Calculated properties

HfNb3 in P4/mmm, no. 123 was studied in HSE06, where its elastic constant C13 equals 133.9 GPa, its elastic constant C33 equals 196.6 GPa, its elastic constant C44 equals 23.49 GPa, its Poisson's ratio (Hill average) equals 0.413, its longitudinal speed of sound in a polycrystal equals 4.393 km/s and its transverse speed of sound in a polycrystal equals 1.689 km/s.
Within PET-OMAD-S+D3(BJ) (machine-learned potential), Ga5Al2P3Sb4 in R3m, no. 160 (at 1.5 GPa) (remark: without LO-TO splitting) is found to have a top optical phonon of 445 cm-1.
Within PBEsol, Mg2SnGeN4 in Pmn21 (-1% uniaxial strain along [100]) is found to have a theoretical band gap of 1.44 eV.
LaRhF6 in R-3 was studied in DSH, where its theoretical band gap equals 8.53 eV.